Computed values

[r2SCAN on HSE06 geometries] o-HfO2 (Pca21, orthorhombic), complex of Ti at the Hf position and Y at the Hf position, charge 0, spin 1/2, about C1 symmetry, nucleus: O with 2 Hf at 2.13 to 2.25 Å, 1 Ti at 2.15 Å and 1 O at 2.25 Å, with the most spin (remark: a lower, rearranged state exists; the electron may be partly the host's own): quadrupole coupling eQVzz/h of ¹⁷O = -8.11 MHz, net spin on the atom (in its Voronoi cell) = 0.553 electrons
[r2SCAN on HSE06 geometries] β-Ga2O3 (C2/m), Li on Ga's site next to Zr on Ga's site, charge +1, spin 1, on the Ga site with 4 O at a mean 1.84 Å and the Ga site with 6 O at a mean 2.00 Å, about C1 symmetry, nucleus: O with 2 Ga at 1.89 to 2.01 Å and 1 Li at 1.92 Å, 2.99 Å from the atom with the most spin: quadrupole coupling eQVzz/h of ¹⁷O = -11.1 MHz, net spin on the atom (in its Voronoi cell) = 0.762 electrons